GaN (gallium nitride) in P63mc, No. 186, S_N at an a-type edge threading dislocation, Burgers vector 1/3⟨11-20⟩, line along [0001], glide plane (1-100), core structure: 8 ring, one defect per 10.4 Å of line; HSE06 on r2SCAN geometries (remark: the same calculation in r2SCAN missed its lab check in Si; the clean core has a lower form, which was corrected for; the core shifts or is rebuilt, so it depends on the defects' spacing); binding energy to the dislocation (positive if they attract, charge +1) 2.02 eV
Si (silicon) in Fd-3m, No. 227, Pd_i at the 30° Shockley partial, Burgers vector 1/6⟨112⟩, line along ⟨110⟩, glide plane (111), core structure: glide set, with its core atoms paired along the line, one defect per 15.4 Å of line; HSE06 on r2SCAN geometries (remark: the same calculation in r2SCAN missed its lab check); binding energy to the dislocation (positive if they attract, charge 0) 0.76 eV
Ta (tantalum) in Im-3m, No. 229, Ti substituting for Ta at a ⟨100⟩ edge dislocation, b = ⟨100⟩, line direction ⟨011⟩, slip plane (011), defect spacing of 9.3 Å along the line; DFT (PBEsol) (remark: the same calculation in r2SCAN missed its lab check); binding energy to the dislocation (positive if they attract) 0.62 eV
SiC (silicon carbide) in P63mc, No. 186, Nb_Si at an a-type edge threading dislocation, 4H crystal, dislocation running along [0001], b = 1/3⟨11-20⟩, plane of glide (1-100), energetically preferred core of those found, line coverage of one defect per 10.1 Å; DFT (r2SCAN) (remark: this method missed its lab check in Si; may not be converged with the cell's size; a better reconstructed core would probably bind less); binding energy to the dislocation (positive if they attract, Fermi level 0.69 eV above the valence band) 3.30 eV; binding energy to the dislocation (positive if they attract, Fermi level 1.38 eV above the valence band) 3.87 eV
InP (indium phosphide) in F-43m, No. 216, In on P's site at the In core of the 90° Shockley partial, Burgers vector 1/6⟨112⟩, line along ⟨110⟩, glide plane (111), core structure: glide set, with the double-period reconstruction, one defect per 16.7 Å of line; dielectric-dependent r2SCAN hybrid on r2SCAN geometries (remark: the same calculation in r2SCAN missed its lab check in Si); binding energy to the dislocation (positive if they attract, charge 0) 1.90 eV
GaAs in F-43m, C on As's site at the As core of the Frank partial of vacancy type, Burgers vector 1/3⟨111⟩, line along ⟨110⟩, fault plane (111), lowest core structure found, one defect per 16.0 Å of line; HSE06 on r2SCAN geometries (remark: the same calculation in r2SCAN missed its lab check in Si; includes the potential of a charged line, which depends on the cell); binding energy to the dislocation (positive if they attract, Fermi level 0.26 eV above the valence band) 1.18 eV; binding energy to the dislocation (positive if they attract, Fermi level 1.22 eV above the valence band) 0.55 eV
Ge (germanium) in Fd-3m, No. 227, Na_i at the 30° Shockley partial, Burgers vector 1/6⟨112⟩, line along ⟨110⟩, glide plane (111), core structure: glide set, with its core atoms paired along the line, one defect per 16.1 Å of line; DFT (r2SCAN) (remark: this method missed its lab check in Si); binding energy to the dislocation (positive if they attract, charge +1) 1.33 eV
GaSb (gallium antimonide) in F-43m, No. 216, Zn_i at the Sb-terminated core of the 30° Shockley partial, Burgers vector 1/6⟨112⟩, line along ⟨110⟩, glide plane (111), core structure: glide set, with its core atoms paired along the line, one defect per 17.3 Å of line; DFT (r2SCAN) (remark: this method missed its lab check in Si); binding energy to the dislocation (positive if they attract, Fermi level 0.09 eV above the valence band) 1.11 eV; binding energy to the dislocation (positive if they attract, Fermi level 0.36 eV above the valence band) 1.11 eV
GaP (gallium phosphide) in F-43m, No. 216, In_Ga at the P core of the 30° Shockley partial dislocation, Burgers vector 1/6⟨112⟩, line along ⟨110⟩, glide plane (111), core structure: glide set, with its core atoms paired along the line, one defect per 15.4 Å of line; DFT (r2SCAN) (remark: this method missed its lab check in Si); binding energy to the dislocation (positive if they attract, charge 0) 0.26 eV
AlSb (aluminum antimonide) in F-43m, No. 216, Ge_Al substitutional defect at a 90° Shockley partial with Al core, Burgers vector 1/6⟨112⟩, line along ⟨110⟩, glide plane (111), core structure: glide set, with the double-period reconstruction, one defect per 17.5 Å of line; DFT (r2SCAN) (remark: this method missed its lab check in Si; includes the potential of a charged line, which depends on the cell); binding energy to the dislocation (positive if they attract, charge +1) 1.02 eV
AlAs (aluminum arsenide) in F-43m, No. 216, Zn_Al at the As core of the 90° Shockley partial dislocation, Burgers vector 1/6⟨112⟩, line along ⟨110⟩, glide plane (111), core structure: glide set, with the double-period reconstruction, one defect per 16.1 Å of line; HSE06 on r2SCAN geometries (remark: the same calculation in r2SCAN missed its lab check in Si; includes the potential of a charged line, which depends on the cell); binding energy to the dislocation (positive if they attract, charge -1) 0.69 eV
ZnSe (zinc selenide) in F-43m, No. 216, Cu_Zn at the Se core of the 30° Shockley partial dislocation, b = 1/6⟨112⟩, ξ ∥ ⟨110⟩, slip plane (111), lowest-energy core configuration found, one defect every 16.0 Å along the line; HSE06 on r2SCAN geometries (remark: the same calculation in r2SCAN missed its lab check in Si; the core shifts or is rebuilt, so it depends on the defects' spacing; includes the potential of a charged line, which depends on the cell); binding energy to the dislocation (positive if they attract, Fermi level 1.03 eV above the valence band) 0.48 eV; binding energy to the dislocation (positive if they attract, Fermi level 2.31 eV above the valence band) -0.23 eV